A (11-20)-oriented surface of rhombohedral Bi (4.6 Å film) was studied in PBE, where its vacuum work function equals 4.04 eV. In experiments on Bi (R-3m), the work function is 4.22 eV (photoelectric).
A (110)-oriented surface of Nb1 Ru2 Ta1 in P4/mmm (4.3 Å film) was studied in LDA, where its vacuum work function equals 4.25 eV.
A (001)-oriented surface of Pt2Mo-type VNi2 (15.0 Å film) was studied in LDA, where its vacuum work function equals 5.23 eV.
A (110)-oriented surface of Al1 Pd1 Sc1 Zn1 in F-43m (9.0 Å film) was studied in PBEsol, where its vacuum work function equals 4.13 eV.